First-principles data

| Crystal | Symmetry | System | Functional | Result |
|---|---|---|---|---|
| lanthanum europium oxide LaEuO3 | P3m1, #156 | - | DFT-PBEsol | mass density 7.491 g/cc; mean NN distance 2.368 Å; lattice parameter along the a axis 3.827 Å; lattice parameter c 5.923 Å; mean bond length between the Eu site and its 4 nearest neighbours 2.292 Å |
| rubidium ruthenium mercury fluoride Rb2RuHgF6 | Fm-3m, #225 | - | DFT-PBEsol | mass density 4.658 g/cc; mean NN distance 2.300 Å; lattice parameter along the a axis 9.422 Å; mean bond length between the Ru site and its 6 nearest neighbours 1.929 Å |
| ordered AuGa0.25Al1.75 | R3m, #160 | - | DFT-PBEsol | mass density 8.028 g/cc; mean NN distance 2.596 Å; lattice parameter along the a axis 4.248 Å; lattice parameter c 41.56 Å; mean bond length between the Au site and its 8 nearest neighbours 2.600 Å |
| ordered Ba0.5Sr0.5HfO3 | Fm-3m, #225 | -1.5% biaxial strain in the (001) plane | DFT-PBEsol | mass density 8.150 g/cc; mean NN distance 2.214 Å; shortest bond length from Sr to its first coordination sphere 2.880 Å; longest Sr bond length in the first coordination shell 2.912 Å; out-of-plane strain normal to (001) 0.713 % |
| V4CN3 | Pm-3m, #221 | -3.6% uniaxial strain along [001] | DFT-r2SCAN | mass density 6.277 g/cc; mean NN distance 1.984 Å; shortest bond length from V to its first coordination sphere 1.984 Å; longest V bond length in the first coordination shell 2.073 Å; average Poisson strain 0.751 % |
| InB5N6 | R32, #155 | - | PBE+D3(BJ) | mass density 3.474 g/cc; mean NN distance 1.518 Å; lattice parameter along the a axis 4.651 Å; lattice parameter c 19.36 Å; mean bond length between the In site and its 3 nearest neighbours 1.940 Å |
| yttrium aluminum selenide YAlSe3 | R-3c, #167 | - | DFT-PBEsol | mass density 5.258 g/cc; mean NN distance 2.572 Å; lattice parameter along the a axis 7.027 Å; lattice parameter c 15.63 Å; mean bond length between the Y site and its 3 nearest neighbours 2.782 Å |
| Zr3VN4 | Pm-3m | +1% biaxial strain in the (001) plane | DFT-PBE | mass density 6.732 g/cc; mean NN distance 2.252 Å; shortest bond length from V to its first coordination sphere 2.252 Å; longest V bond length in the first coordination shell 2.283 Å; out-of-plane strain normal to (001) -0.388 % |
| magnesium nickel sulfide MgNiS2 | Fd-3m, #227 | - | DFT (LDA) | mass density 4.189 g/cc; mean NN distance 2.395 Å; lattice parameter along the a axis 9.772 Å; mean bond length between the Mg site and its 6 nearest neighbours 2.552 Å |
| sodium rubidium sulfide Na2RbS3 | Amm2, #38 | - | DFT-PBE | mass density 2.276 g/cc; mean NN distance 2.581 Å; lattice parameter along the a axis 5.778 Å; cell length b 13.95 Å; lattice parameter c 8.242 Å; mean bond length between the Rb site and its 6 nearest neighbours 3.249 Å |
| scandium bismuth aluminum oxide ScBi2AlO6 | P-6m2, #187 | - | DFT-PBE | mass density 6.906 g/cc; mean NN distance 2.064 Å; lattice parameter along the a axis 3.610 Å; lattice parameter c 12.48 Å; mean bond length between the Bi site and its 6 nearest neighbours 2.390 Å |
| CaCdZn4O6 | Cm | - | DFT-PBE | mass density 5.088 g/cc; mean NN distance 2.025 Å; lattice parameter along the a axis 12.48 Å; cell length b 3.416 Å; lattice parameter c 8.072 Å; angle β between the conventional lattice vectors a and c 104.7 ° |